{"compound": "hexagonal Ti-Ir-Sn compound Ti3Ir2Sn3", "space_group": "#189", "method": "DFT (PBEsol)", "density of states within about 0.4 eV of the Fermi energy [states/eV per atom]": 0.726}